Computed values

Compound & Case & Method & Remark & Result \\
\hline
single gas-phase pair of neutral Fe and Sb atoms & lowest-energy electronic solution found, vs. two non-interacting atoms & scalar-relativistic r2SCAN & not checked against measurements & interaction energy at a separation of 0.7 Å 631.8 eV; interaction energy at a separation of 0.8 Å 389.6 eV; interaction energy at a separation of 0.9 Å 249.5 eV; interaction energy at a separation of 1 Å 160.9 eV; interaction energy at a separation of 1.1 Å 102.8 eV; interaction energy at a separation of 1.2 Å 65.94 eV \\
an isolated pair of neutral Li and Xe atoms & lowest electronic state found, relative to the separate atoms & scalar-relativistic ωB97M-V & not checked against measurements & interaction energy at a separation of 2.4 Å 0.534 eV; interaction energy at a separation of 2.6 Å 0.332 eV; interaction energy at a separation of 2.8 Å 0.220 eV; interaction energy at a separation of 3 Å 0.151 eV; interaction energy at a separation of 3.25 Å 0.097 eV; interaction energy at a separation of 3.5 Å 0.065 eV \\
single gas-phase pair of neutral Ru and Pd atoms & lowest-energy electronic solution found, vs. two non-interacting atoms & scalar-relativistic MP2 & not checked against measurements & interaction energy at a separation of 0.9 Å 325.5 eV; interaction energy at a separation of 1 Å 195.4 eV; interaction energy at a separation of 1.1 Å 119.5 eV; interaction energy at a separation of 1.2 Å 73.35 eV; interaction energy at a separation of 1.3 Å 44.80 eV; interaction energy at a separation of 1.4 Å 26.98 eV \\
an isolated pair of neutral Fe and Ir atoms & lowest electronic state found, relative to the separate atoms & scalar-relativistic ωB97M-V & not checked against measurements; lacks spin-orbit coupling, which matters here & interaction energy at a separation of 1.6 Å 4.897 eV; interaction energy at a separation of 1.8 Å 0.205 eV; interaction energy at a separation of 2 Å -1.570 eV \\
single gas-phase pair of neutral Te and Ta atoms & lowest-energy electronic solution found, vs. two non-interacting atoms & scalar-relativistic LDA & not checked against measurements & interaction energy at a separation of 0.9 Å 453.1 eV; interaction energy at a separation of 1 Å 288.2 eV \\
an isolated pair of neutral K and Ni atoms & lowest electronic state found, relative to the separate atoms & scalar-relativistic CCSD(T) & not checked against measurements; less sure, as one determinant describes the pair poorly & interaction energy at a separation of 1.6 Å 3.506 eV; interaction energy at a separation of 1.8 Å 1.359 eV \\
single gas-phase pair of neutral Si and Os atoms & lowest-energy electronic solution found, vs. two non-interacting atoms & scalar-relativistic r2SCAN & not checked against measurements & interaction energy at a separation of 0.6 Å 829.5 eV; interaction energy at a separation of 0.7 Å 489.1 eV; interaction energy at a separation of 0.8 Å 300.3 eV \\
an isolated pair of neutral Tc and In atoms & lowest electronic state found, relative to the separate atoms & scalar-relativistic PBE0 & not checked against measurements & interaction energy at a separation of 1.4 Å 43.95 eV; interaction energy at a separation of 1.5 Å 29.29 eV; interaction energy at a separation of 1.6 Å 19.11 eV; interaction energy at a separation of 1.8 Å 7.144 eV; interaction energy at a separation of 2 Å 1.678 eV; interaction energy at a separation of 2.2 Å -0.587 eV \\
single gas-phase pair of neutral Ga and Pd atoms & lowest-energy electronic solution found, vs. two non-interacting atoms & scalar-relativistic Hartree-Fock & not checked against measurements & interaction energy at a separation of 1.3 Å 39.14 eV; interaction energy at a separation of 1.4 Å 24.03 eV; interaction energy at a separation of 1.5 Å 14.55 eV; interaction energy at a separation of 1.6 Å 8.580 eV; interaction energy at a separation of 1.8 Å 2.446 eV; interaction energy at a separation of 2 Å 0.078 eV \\
single gas-phase pair of neutral Ne and Sn atoms & lowest-energy electronic solution found, vs. two non-interacting atoms & scalar-relativistic LDA & not checked against measurements & interaction energy at a separation of 0.2 Å 9110.6 eV; interaction energy at a separation of 0.25 Å 5601.2 eV; interaction energy at a separation of 0.3 Å 3685.5 eV; interaction energy at a separation of 0.35 Å 2567.6 eV; interaction energy at a separation of 0.4 Å 1845.4 eV; interaction energy at a separation of 0.45 Å 1337.6 eV \\
single gas-phase pair of neutral Cl and Cr atoms & lowest-energy electronic solution found, vs. two non-interacting atoms & scalar-relativistic r2SCAN & not checked against measurements & interaction energy at a separation of 1.1 Å 44.07 eV; interaction energy at a separation of 1.2 Å 28.45 eV; interaction energy at a separation of 1.3 Å 17.71 eV; interaction energy at a separation of 1.4 Å 10.27 eV; interaction energy at a separation of 1.5 Å 5.130 eV; interaction energy at a separation of 1.6 Å 1.619 eV \\
single gas-phase pair of neutral Cu and Zr atoms & lowest-energy electronic solution found, vs. two non-interacting atoms & scalar-relativistic LDA & not checked against measurements & interaction energy at a separation of 0.6 Å 1014.4 eV; interaction energy at a separation of 0.7 Å 548.1 eV; interaction energy at a separation of 0.8 Å 309.7 eV; interaction energy at a separation of 0.9 Å 183.5 eV; interaction energy at a separation of 1 Å 112.0 eV; interaction energy at a separation of 1.1 Å 69.03 eV \\
an isolated pair of neutral Na and Hf atoms & lowest electronic state found, relative to the separate atoms & scalar-relativistic Hartree-Fock & not checked against measurements; lacks spin-orbit coupling, which matters here & interaction energy at a separation of 2.6 Å 0.842 eV; interaction energy at a separation of 2.8 Å 0.488 eV \\
single gas-phase pair of neutral Se and Sb atoms & lowest-energy electronic solution found, vs. two non-interacting atoms & scalar-relativistic r2SCAN & not checked against measurements & interaction energy at a separation of 0.3 Å 10318.3 eV; interaction energy at a separation of 0.35 Å 7000.0 eV; interaction energy at a separation of 0.4 Å 4939.8 eV; interaction energy at a separation of 0.45 Å 3475.8 eV; interaction energy at a separation of 0.5 Å 2511.4 eV; interaction energy at a separation of 0.6 Å 1420.7 eV \\
single gas-phase pair of neutral Fe and Ta atoms & lowest-energy electronic solution found, vs. two non-interacting atoms & scalar-relativistic LDA & not checked against measurements; lacks spin-orbit coupling, which matters here & interaction energy at a separation of 1 Å 115.8 eV; interaction energy at a separation of 1.1 Å 64.52 eV; interaction energy at a separation of 1.2 Å 34.17 eV; interaction energy at a separation of 1.3 Å 16.03 eV; interaction energy at a separation of 1.4 Å 5.481 eV; interaction energy at a separation of 1.5 Å -0.458 eV \\
single gas-phase pair of neutral Sr and Ba atoms & lowest-energy electronic solution found, vs. two non-interacting atoms & scalar-relativistic CCSD(T) & not checked against measurements & interaction energy at a separation of 3.25 Å 1.225 eV; interaction energy at a separation of 3.5 Å 0.834 eV \\
an isolated pair of neutral Ni and Pb atoms & lowest electronic state found, relative to the separate atoms & scalar-relativistic Hartree-Fock & not checked against measurements & interaction energy at a separation of 0.35 Å 8093.8 eV; interaction energy at a separation of 0.4 Å 5541.4 eV; interaction energy at a separation of 0.45 Å 3922.9 eV; interaction energy at a separation of 0.5 Å 2829.5 eV; interaction energy at a separation of 0.6 Å 1498.8 eV; interaction energy at a separation of 0.7 Å 836.0 eV \\
an isolated pair of neutral Sn and Ir atoms & lowest electronic state found, relative to the separate atoms & scalar-relativistic Hartree-Fock & not checked against measurements & interaction energy at a separation of 0.9 Å 484.0 eV; interaction energy at a separation of 1 Å 307.7 eV \\
single gas-phase pair of neutral Al and Rb atoms & lowest-energy electronic solution found, vs. two non-interacting atoms & scalar-relativistic LDA & not checked against measurements & interaction energy at a separation of 0.2 Å 9093.0 eV; interaction energy at a separation of 0.25 Å 5663.9 eV; interaction energy at a separation of 0.3 Å 3687.1 eV; interaction energy at a separation of 0.35 Å 2515.5 eV; interaction energy at a separation of 0.4 Å 1793.7 eV; interaction energy at a separation of 0.45 Å 1326.0 eV \\
single gas-phase pair of neutral Mn and Ta atoms & lowest-energy electronic solution found, vs. two non-interacting atoms & scalar-relativistic PBE0 & not checked against measurements; lacks spin-orbit coupling, which matters here & interaction energy at a separation of 1.6 Å 2.040 eV; interaction energy at a separation of 1.8 Å -0.368 eV; interaction energy at a separation of 2 Å -1.047 eV \\
single gas-phase pair of neutral Be and V atoms & lowest-energy electronic solution found, vs. two non-interacting atoms & scalar-relativistic Hartree-Fock & not checked against measurements & interaction energy at a separation of 1.3 Å 8.694 eV; interaction energy at a separation of 1.4 Å 6.445 eV; interaction energy at a separation of 1.5 Å 4.873 eV; interaction energy at a separation of 1.6 Å 3.756 eV; interaction energy at a separation of 1.8 Å 2.102 eV; interaction energy at a separation of 2 Å 1.104 eV \\
single gas-phase pair of neutral Al and Mo atoms & lowest-energy electronic solution found, vs. two non-interacting atoms & scalar-relativistic LDA & not checked against measurements & interaction energy at a separation of 0.5 Å 1064.3 eV; interaction energy at a separation of 0.6 Å 594.4 eV; interaction energy at a separation of 0.7 Å 361.2 eV; interaction energy at a separation of 0.8 Å 232.4 eV; interaction energy at a separation of 0.9 Å 152.7 eV; interaction energy at a separation of 1 Å 99.53 eV \\
single gas-phase pair of neutral B and Sr atoms & lowest-energy electronic solution found, vs. two non-interacting atoms & scalar-relativistic LDA & not checked against measurements & interaction energy at a separation of 0.9 Å 66.18 eV; interaction energy at a separation of 1 Å 41.71 eV; interaction energy at a separation of 1.1 Å 26.42 eV; interaction energy at a separation of 1.2 Å 16.99 eV; interaction energy at a separation of 1.3 Å 11.15 eV; interaction energy at a separation of 1.4 Å 7.443 eV \\
single gas-phase pair of neutral Ar and Ru atoms & lowest-energy electronic solution found, vs. two non-interacting atoms & scalar-relativistic CCSD(T) & not checked against measurements; less sure, as one determinant describes the pair poorly & interaction energy at a separation of 2.2 Å 1.169 eV \\